Task: estimate the r²SCAN+rVV10 result for AcP (Fm-3m).
Answer: density 6.88 g cm⁻³, formation energy ΔEcp relative to the most competing phases -246 meV atom⁻¹ and cohesive energy (E_coh) 5.44 eV per atom

Q: What does DFT (r2SCAN) give for rock-salt YSe (Fm-3m)?
A: The density is 5.84 g cm⁻³, the formation energy ΔEcp relative to the most competing phases is -27 meV atom⁻¹, the cohesive energy (E_coh) is 5.33 eV per atom and the density of states at the Fermi level is 0.50 per eV per atom.

Q: What does DFT (PBEsol) give for tetragonal Be2Pd2Sr (No. 139)?
A: The density is 6.37 g cm⁻³ and the density of states at the Fermi level is 0.30 per eV per atom.

Task: estimate the r²SCAN+rVV10 result for Mg2Si (Fm-3m).
Answer: density 2.01 g cm⁻³, formation energy ΔEcp relative to the most competing phases -78 meV atom⁻¹ and cohesive energy (E_coh) 3.02 eV per atom
Experimentally, Mg2Si (Fm-3m) has a density of 1.95 g/cm³.

Q: What does r²SCAN+U give for Li2NiCoO4 (P2/m)?
A: The density is 4.97 g cm⁻³, the formation energy ΔEcp relative to the most competing phases is 10 meV atom⁻¹ and the density of states at the Fermi level is 0.03 per eV per atom.

Task: estimate the r²SCAN+rVV10 result for orthorhombic GaNaO2 (No. 33).
Answer: density 4.00 g cm⁻³, formation energy ΔEcp relative to the most competing phases 11 meV atom⁻¹ and cohesive energy (E_coh) 4.55 eV per atom
Experiment gives it a density of 3.91 g/cm³ (β-NaFeO2 type).

Q: What does r²SCAN+rVV10 give for monoclinic In6Te2Se7 (No. 8)?
A: The density is 5.74 g cm⁻³, the formation energy ΔEcp relative to the most competing phases is 9 meV atom⁻¹ and the cohesive energy (E_coh) is 3.26 eV per atom.

Q: What does DFT (r2SCAN) give for orthorhombic Cu3PSe3S (No. 31)?
A: The density is 5.21 g cm⁻³, the formation energy ΔEcp relative to the most competing phases is -2 meV atom⁻¹ and the cohesive energy (E_coh) is 3.45 eV per atom.

Q: What does DFT (r2SCAN) give for IrZn (P-6m2)?
A: The density is 15.46 g cm⁻³, the formation energy ΔEcp relative to the most competing phases is 20 meV atom⁻¹, the cohesive energy (E_coh) is 4.52 eV per atom and the density of states at the Fermi level is 0.37 per eV per atom.

Task: estimate the DFT (r2SCAN) result for Nb4W (Fmmm).
Answer: density 10.54 g cm⁻³, formation energy ΔEcp relative to the most competing phases 6 meV atom⁻¹, cohesive energy (E_coh) 6.75 eV per atom and density of states at the Fermi level 1.12 per eV per atom

Task: estimate the DFT (r2SCAN) result for Mg3Pt3Ge2Sb (I-4m2).
Answer: density 8.89 g cm⁻³, formation energy ΔEcp relative to the most competing phases 33 meV atom⁻¹, cohesive energy (E_coh) 4.27 eV per atom and density of states at the Fermi level 0.40 per eV per atom

Q: What does DFT (r2SCAN) give for monoclinic Ti4Li2N5 (No. 12)?
A: The density is 4.03 g cm⁻³, the formation energy ΔEcp relative to the most competing phases is 133 meV atom⁻¹, the cohesive energy (E_coh) is 5.68 eV per atom and the density of states at the Fermi level is 0.29 per eV per atom.

Task: estimate the r²SCAN+rVV10 result for orthorhombic Cd5Hg3Zr (No. 42).
Answer: density 10.83 g cm⁻³, formation energy ΔEcp relative to the most competing phases 59 meV atom⁻¹, cohesive energy (E_coh) 1.68 eV per atom and density of states at the Fermi level 0.37 per eV per atom

Q: What does r²SCAN+rVV10 give for LiBH4 (Cc)?
A: The density is 0.75 g cm⁻³ and the cohesive energy (E_coh) is 3.24 eV per atom.
Experiment gives LiBH4 (orthorhombic, Pnma) a density of 0.66 g/cm³.

Q: What does r²SCAN+rVV10 give for tetragonal HgCsBrCl2 (No. 127) (nonmagnetic calculation)?
A: The density is 5.05 g cm⁻³ and the cohesive energy (E_coh) is 2.51 eV per atom.

Task: estimate the DFT (r2SCAN) result for tetragonal InTl2Sb (No. 129).
Answer: density 8.94 g cm⁻³, formation energy ΔEcp relative to the most competing phases 120 meV atom⁻¹ and density of states at the Fermi level 0.27 per eV per atom